Calculated properties

With transition-state theory on RPBE//r²SCAN+rVV10, we obtain for the etch step (*O)2SiF2 + Cl2(g) → (*O)SiClF2 + *OCl (Cl2 breaking the Si-O back bond; once the site has reacted with 1 HF) on amorphous SiO2 with 1.4 free OH per nm² (at the Si that starts bonded to F at 1.58, F at 1.58, O at 1.59 and O at 1.60 Å, whose 1.59 Å bond breaks, 1.45 nm² cell) (remark: r2SCAN+rVV10 missed its lab check on barriers; a lower path may exist; one patch of a glass that a learned potential made; one site of one small amorphous model; the surface is metastable, as it has a lower form) a base-10 logarithm of the reaction rate in s⁻¹ per unoccupied site, starting from the gaseous reactant at 1 Torr and 25 °C of -47.1, a base-10 logarithm of the reaction rate in s⁻¹ per unoccupied site, starting from the gaseous reactant at 1 Torr and 250 °C of -26.0 and a base-10 logarithm of the reaction rate in s⁻¹ per unoccupied site, starting from the gaseous reactant at 1 Torr and 600 °C of -14.6.
With transition-state theory on HSE06-D3(BJ)//r²SCAN+rVV10, we obtain for the reaction Ge2H6(g) + H* → GeH3* + GeH4(g) (exchange with a surface group; the molecule's Ge atom gives one of its own H atoms to the leaving group, and takes the surface's) at a surface Si atom at a step's edge on H-covered Si(001)-2×1 with unrebonded SB steps (4.73 nm² cell) (remark: not checked against measurements) a log₁₀ of the rate of crossing the barrier from the gas, per free site, in s⁻¹, at p = 1 Torr and T = 400 °C of -5.6, a log₁₀ of the rate of crossing the barrier from the gas, per free site, in s⁻¹, at p = 1 Torr and T = 600 °C of -3.5, a log₁₀ of the rate of crossing the barrier from the gas, per free site, in s⁻¹, at p = 1 Torr and T = 800 °C of -2.2, a log₁₀ of the rate of crossing the barrier from the gas, per free site, in s⁻¹, at p = 1 Torr and T = 1000 °C of -1.3, a base-10 logarithm of the rate constant (s⁻¹) at 400 °C, with the adsorbed state as the initial state of 1.8 and a base-10 logarithm of the rate constant (s⁻¹) at 600 °C, with the adsorbed state as the initial state of 4.4.